r2SCAN meta-GGA gives B1 lead monosulfide a lattice constant a of 5.975 Å, a ρ of 7.450 g/cm^3, a mean nearest-neighbour distance of 2.988 Å and a S–neighbour distance averaged over the 6 closest atoms of 2.988 Å. Experiment gives PbS (Fm-3m) a = 5.93 Å (rock salt, 298 K) and a density of 7.59 g/cm³ (298 K).

r2SCAN meta-GGA gives Zr2B (R-3m) a lattice constant a of 3.205 Å, a unit-cell edge length c of 34.46 Å, a ρ of 6.282 g/cm^3, a mean nearest-neighbour distance of 2.505 Å and a Zr–neighbour distance averaged over the 6 closest atoms of 2.850 Å.

r2SCAN meta-GGA predicts that Sc2AsSb (R-3m) has a lattice constant a of 3.997 Å, a unit-cell edge length c of 19.91 Å, a ρ of 5.185 g/cm^3, a mean nearest-neighbour distance of 2.804 Å and a Sb–neighbour distance averaged over the 6 closest atoms of 2.924 Å.

r2SCAN meta-GGA gives rhombohedral ordered Cd₀.₅Hg₀.₅S (R3m, #160) a lattice constant a of 4.184 Å, a unit-cell edge length c of 20.43 Å, a ρ of 6.066 g/cm^3, a mean nearest-neighbour distance of 2.555 Å and a Hg–neighbour distance averaged over the 4 closest atoms of 2.568 Å.

r2SCAN meta-GGA gives orthorhombic tin antimonide (Pmna, #53) (2 + 2 superlattice) (remark: doubtful: the k-mesh, or the interpolation on it, may be too coarse) a lattice constant a of 6.000 Å, a lattice constant b of 11.94 Å and a unit-cell edge length c of 3.170 Å.

r2SCAN meta-GGA gives Ru2Al3 (I4/mmm) a lattice constant a of 3.075 Å, a unit-cell edge length c of 14.30 Å, a ρ of 6.954 g/cm^3, a mean nearest-neighbour distance of 2.541 Å and a Ru–neighbour distance averaged over the 14 closest atoms of 2.774 Å.

HSE06 hybrid DFT gives monoclinic Pb₃Sn₃S₂Te₄ (Pm, #6) a lattice constant a of 7.668 Å, a lattice constant b of 4.414 Å, a unit-cell edge length c of 11.05 Å, a ρ of 6.889 g/cm^3, a mean nearest-neighbour distance of 2.907 Å and a conventional unit cell angle β of 90.40 deg.

r2SCAN+rVV10 gives trigonal MoTiSe₂Te₂ (P3m1, #156) a lattice constant a of 3.520 Å, a unit-cell edge length c of 26.90 Å, a ρ of 6.407 g/cm^3, a mean nearest-neighbour distance of 2.634 Å and a Ti–neighbour distance averaged over the 6 closest atoms of 2.619 Å.

HSE06 hybrid DFT predicts that orthorhombic PdTlCsSe₂ (Imm2, #44) has a lattice constant a of 3.813 Å, a lattice constant b of 8.207 Å, a unit-cell edge length c of 10.03 Å, a ρ of 6.363 g/cm^3, a mean nearest-neighbour distance of 2.834 Å and a Pd–neighbour distance averaged over the 4 closest atoms of 2.495 Å.

r2SCAN meta-GGA predicts that hexagonal SnCu₂Sb (P6̄m2, #187) has a lattice constant a of 4.171 Å, a unit-cell edge length c of 5.050 Å, a ρ of 8.024 g/cm^3, a mean nearest-neighbour distance of 2.617 Å and a Sb–neighbour distance averaged over the 6 closest atoms of 2.717 Å.

HSE06 hybrid DFT gives tetragonal ReLaRb₂N₄ (I4̄, #82) a lattice constant a of 6.279 Å, a unit-cell edge length c of 8.861 Å, a ρ of 5.248 g/cm^3, a mean nearest-neighbour distance of 2.191 Å and a Rb–neighbour distance averaged over the 4 closest atoms of 3.045 Å.

r2SCAN+rVV10 predicts that a 2D form of TlCaSCl (two layers, parallel, Tl over Ca) has a lattice constant a of 4.039 Å, a mean nearest-neighbour distance of 2.805 Å, a vertical distance between the top and bottom atoms of 12.78 Å and a vertical separation of the two layer centers of 7.980 Å.